According to HSE06 (partly with r2SCAN force constants) + T-matrix and Boltzmann transport, the point defect Zn_C in 4H-silicon carbide (#186) (4H polytype, C(h) site, q = -1, 1 unpaired electron, no phonon-carrier scattering, defect concentration 1×10²⁰ cm⁻³, directionally averaged) (remark: the same calculation in r2SCAN missed its lab check on dopants that give free carriers; the defect's scattering is probably a little low; leaves out scattering by the defect's spin or reorientation; rough, as its electronic state depends on the k-points) has a κ_lat at 300 K with the defect modeled as a pure force-constant perturbation of 116 W/(m·K).